{"compound": "reaction of RuHCl₃ with H₂ to form RuH₂Cl₂ and HCl in the gas phase", "method": "ωB97X-D3(BJ)", "remark": "a ground state's spin is unsure", "internuclear separation of the reacting Ru–Cl bond in the first reactant [Å]": 2.16, "MBO(Ru–Cl) for the reacting bond in the first reactant": 1.07, "Ru Hirshfeld charge (first reactant) [e]": 0.44}